compound & space group & case & method & remark & maximum zone-center phonon frequency (no LO-TO splitting) [cm⁻¹] \\
\hline
K$_2$TaNbO$_6$ & Cm & uniaxial strain ∥ [001]: -1% & PBEsol & without LO-TO splitting & 845 \\